First-principles data

Compound; Symmetry; Case; Method; Result
ordered CsPbI2.5Br0.5; I4/mmm; -; SCAN; calculated energy gap 1.56 eV
ordered Zr0.25Ti0.75MoSi2; C2; neutral antisite Zr on the Ti sublattice (site 1 of 2), 32-atom cell; DFT-PBE; N(E) within ~0.4 eV of E_F 0.601 states/eV per atom